Computed values

With vdW-DF2, we obtain for a sheet of KSnFBr2 in P21/m (1 layer thick) a theoretical smallest direct gap of 3.185 eV.
With HSE12s, we obtain for a (11-20)-oriented surface of sodium beryllium phosphide NaBeP in P-6m2 (film thickness 3.7 Å) a theoretical smallest direct gap of 1.657 eV.
Calculations on Ti2N2O in Cmc21 with N12-SX yield a theoretical smallest direct gap of 3.377 eV.
Calculations on a (010)-oriented surface of Cd3Se2Te in Cc (film thickness 7.6 Å) with HSE06 yield a theoretical smallest direct gap of 2.119 eV.